Calculated properties

| crystal | symmetry | case | functional | result |
|---|---|---|---|---|
| RbCuGaF6 | #149 | - | SevenNet-l3i5 (machine-learned potential) | average volume per atom 16.9 Å³ per atom |
| AgSn2Sb | #166 | - | MACE-MPA-0 (machine-learned potential) | Hill-averaged shear modulus GH 10.58 GPa; VRH Young's modulus 29.15 GPa; single-crystal elastic constant C11 56.68 GPa; single-crystal elastic constant C12 28.07 GPa; single-crystal elastic constant C13 36.03 GPa; single-crystal elastic constant C33 43.26 GPa |
| PuIr3B2 | #191 | (0001)-plane biaxial strain: +2.4% | GGA-PBEsol | (0001) out-of-plane strain -1.638 % |
| C12H12Br2Cl2AuN2 | #2 | under uniaxial strain of -1.2% in the [100] direction | rVV10 | calculated bandgap 0.00 eV |
| TaNiCo4 | #216 | with the lattice vectors of TaIrCo4 | r²SCAN | net magnetization 1.08 μ_B/atom |
| MgSnCSe | #39 | - | MACE-MPA-0 (machine-learned potential) | ΔHf 0.06 eV per atom |
| AgZn5 | #65 | (001)-plane biaxial strain: -2.4% | GGA-PBEsol | density of electronic states g(E) within roughly 0.2 eV on either side of the Fermi level 0.297 states/eV per atom; average in-plane normal stress (+ tensile, − compressive) -3.062 GPa |
| Hf6RhGa2 | #189 | - | vdW-DF-C09 | calculated bandgap 0.00 eV |